We ran r2SCAN+U on triclinic Sr$_{12}$Fe$_{8}$O$_{27}$ (P$\bar{1}$, no. 2) and found that its volume is 12.8 Å³/atom.

We ran PBEsol on La3SbSe2 (Immm) and found that its volume is 29.4 Å³/atom.